Computed values

We ran r²SCAN on one added water molecule (whole or as two hydroxyls) in amorphous In-Ga-Zn oxide (In:Ga:Zn = 1:1:4) (mean over sites beside voids, Fermi level at the conduction band minimum, against water vapour) (remark: a learned potential made the glass; not checked against measurements, and a related check on crystals missed; without dispersion) and found that its E_f at q = 0, intact molecule is -0.79 eV.
We ran rev-vdW-DF2 on Al(hfac)Cl adsorbed on Al/Cu-terminated η2-CuAl(001) (axes b < c < a) (hfac: hexafluoroacetylacetonate) (remark: this method missed its lab check) and found that its E_f vs. Al(s), HCl(g), H2O(g), CH4(g), HF(g) and H2(g) is 4.16 eV.
We ran HSE06 on F-doped amorphous In-Ga-O (one F_O, In:Ga = 1:1) (Fermi level at the conduction band edge, reference states ½F2 and ½O2, oxygen site with original nearest neighbors Ga (1.83 Å) and In (2.09, 2.10 Å)) (remark: a learned potential made the glass; not checked against measurements; one site in one model; includes a lasting rearrangement of the glass) and found that its E_f (q = +1) is -0.96 eV.
We ran r²SCAN on an O vacancy near the interface of Si2N2O on Si(001) (1.8 Å into the amorphous Si2N2O from interface 2, at a site bonded to 2 Si, Fermi level at the VBM of Si, against O2 molecules) (remark: one site in one model; the defect moves or rebonds away from this site; its rebonding leaves an atom further out short of a bond; not checked against measurements) and found that its E_f (q = +1) is 4.59 eV.
We ran HISS on amorphous indium gallium zinc oxide (In:Ga:Zn = 2:3:1 in atomic ratio) with interstitial chlorine (at a site where it relaxes in charge state -1 to a chloride ion with Cl–In bond lengths of 2.57, 2.65 and 2.76 Å, Fermi level at the CBM, relative to ½Cl2) (remark: a learned potential made the glass; not checked against measurements; one site in one model) and found that its E_f (q = -1) is -1.51 eV.
When CHC adsorbed on Al/Rh-terminated RhAl(110) precovered with 15.8 Al per nm² (1.01 nm² cell) is calculated with RPBE//rev-vdW-DF2 (remark: the same calculation in rev-vdW-DF2 missed its lab check on clean surfaces; the surface itself rearranges; an adsorbed state may be short-lived), the ΔE_form (ref. CH4(g) and H2(g)) is 4.20 eV and the adsorption energy difference from the bare surface (positive if weaker) is 0.44 eV.
We ran HISS on O_i near the SiO2/GaN interface, both polar faces of GaN (0.2 Å into the GaN from interface 1, the Ga face, (0001), of GaN against SiO2, bonded to 4 Ga at charge +2, bonded to 3 Ga at charge -2, Fermi level at the VBM of GaN, against O2 molecules) (remark: one site in one model; includes a wider rearrangement of the stack; the defect moves or rebonds away from this site; its depth differs with its charge; not checked against measurements) and found that its E_f (q = +2) is -3.19 eV and its E_f (q = +1) is -1.77 eV.
We ran optB88-vdW//rev-vdW-DF2 on CoCl on the Si-terminated (111) surface of CoSi2 precovered with 6.3 I/nm² (slab area 1.12 × 10⁻¹⁴ cm² per cell) (remark: the same calculation in rev-vdW-DF2 missed its lab check on clean surfaces; the layer has a lower arrangement that the search missed) and found that its formation energy with Co(s), HCl(g) and H2(g) as reference states is -0.94 eV and its adsorption energy difference from the bare surface (positive if weaker) is 0.24 eV.